Simulation summary

TM gives monoclinic Cs2BiSbN2 (Cm, #8) (remark: doubtful: it includes the strain energy of another functional's geometry) an E_mix (ref. CsBiN and CsSbN, both C2/m) of -2.626 meV per atom.
TM predicts that monoclinic Cs4BiSb3N4 (Cm, #8) (remark: doubtful: it includes the strain energy of another functional's geometry) has an E_mix (ref. CsBiN and CsSbN, both C2/m) of -0.652 meV per atom.